Si on Mo's site in amorphous Mo2C, mean over sites by PBEsol on r2SCAN geometries (remark: not checked against measurements; a learned potential made the glass; some hops differ from the host atom's; only 2 sites gave a value; sites were chosen for an easy hop of the host's atom) -> vacancy-hop activation energy relative to Mo self-diffusion (migration barrier difference minus binding energy) -0.59 eV